DFT results

- palladium nickel silicide (PdNiSi4) (space group P4/mmm): MACE-MPA-0 (machine-learned potential) lowest zone-centre optic mode frequency (negative when imaginary) 46.42 cm⁻¹